Calculated properties

r2SCAN gives LaScCu10 in Pmmm a number of electrons in occupied 3d states per Cu atom of 9.7 and an E<sub>F</sub>-referenced center of mass of the occupied Cu 3d partial DOS of -3.24 eV.

r2SCAN predicts that the Sr-Pd-Pt compound Sr<sub>8</sub>Pd<sub>2</sub>Pt in C2/m has an elastic constant C<sub>46</sub> of 3.7 GPa.

r²SCAN+rVV10 predicts that K<sub>3</sub>LiPa<sub>3</sub>S<sub>8</sub> (potassium lithium protactinium sulfide) in R-3m has an average Bader volume of K of 21.6 Å3, an average Bader volume of Li of 4.2 Å3, an average Bader volume of Pa of 20.2 Å3 and an average Bader volume of S of 34.7 Å3.

r2SCAN predicts that the Mn-Pd-Ag compound MnPd<sub>2</sub>Ag in P4/mmm has an abs(C<sub>Q</sub>) for Pd of 54.7 MHz, a max. NQR freq. (Pd) of 16.4 MHz, an electric field gradient V<sub>zz</sub> at Ag of -1.13 ×10²¹ V/m² and an asymmetry parameter η of the Ag EFG tensor of 0.00.